| crystal | symmetry | functional | remark | energy of mixing from GaLuO3 and GaInO3 in the R3 structure [meV/atom] |
|---|---|---|---|---|
| Ga4In3LuO12 | No. 146 | PBEsol | doubtful: the cell and its end members may not have kept one structure | 2.752 |